Calculated properties

Sr16CoSc7W8O48 in P1 by r²SCAN+U => shear modulus 75 GPa, Young's modulus 194 GPa